{"compound": "LiSr2(CN2)Br3", "space_group": "Fd-3m", "system": "native Br interstitial (Br_i), growth conditions giving the lowest defect formation energy", "method": "r²SCAN with HSE06 band edges", "formation energy with the Fermi level at midgap [eV]": 2.89}
{"compound": "lanthanum gallium telluride LaGaTe2", "space_group": "P21/m", "system": "O dopant on a Te site (OTe), 2e site at (0.7, 0.25, 0.42), most favorable growth conditions for the defect", "method": "r²SCAN+rVV10 with HSE06 band edges", "remark": "further charges may be stable", "formation energy with the Fermi level at midgap [eV]": 2.06}
{"compound": "lanthanum yttrium rhodium oxide La2YRhO6", "space_group": "P21/c", "system": "La-on-Y antisite defect (LaY), growth conditions giving the lowest defect formation energy", "method": "r²SCAN with HSE06 band edges", "formation energy with the Fermi level at midgap [eV]": 0.97}
{"compound": "Ga4SnSb2Se", "space_group": "I-42m", "system": "Ga vacancy, in the growth that favours it most", "method": "r²SCAN+rVV10 with HSE06 band edges", "remark": "further charges may be stable", "formation energy with the Fermi level at midgap [eV]": 1.74}